| formula | case | functional | remark | result |
|---|---|---|---|---|
| amorphous InGaZnO4 generated with a cooling rate of 3 K/ps | Ga atom (with a share of the trapped electrons; neighbours O at 1.84, 1.87 and 1.89 Å; nearest metal In at 2.82 Å; 1.68 Å from the defect) at an O vacancy (charge 0; the missing O was bonded to 1 In and 2 Ga; nearest metals Ga at 1.7 Å, In at 1.9 Å, Ga at 2.4 Å, In at 3.3 Å and Ga at 3.4 Å) | HSE06 ΔSCF on r2SCAN geometries | not checked against measurements; a learned potential made the glass | core-electron binding energy shift ΔCEBE of Ga 2p from the Ga mean in the defect-free film -0.39 eV |
| a-SiO2 (4.1 OH/nm²) | bis(cyclopentadienyl)ruthenium adsorbed on a full inhibitor layer of bis(dimethylamino)dimethylsilane (bound by SiMe2(NMe2)2 + H* → SiC4H12N* + C2H7N; 2.1 per nm²), less one molecule per cell,, 1.45 nm² surface unit cell | transition-state theory on HSE06-D3(BJ)//r2SCAN+rVV10 | not checked against measurements; one patch of a glass that a learned potential made; the reference layer relaxed to a lower form; the slab has a lower form; with estimated vibrations | Arrhenius activation energy of molecular desorption at 250 °C 0.69 eV; 150 °C rate constant for desorption as the intact molecule, as log10(k/s⁻¹) 8.0; 250 °C rate constant for desorption as the intact molecule, as log10(k/s⁻¹) 9.6; 350 °C rate constant for desorption as the intact molecule, as log10(k/s⁻¹) 10.7 |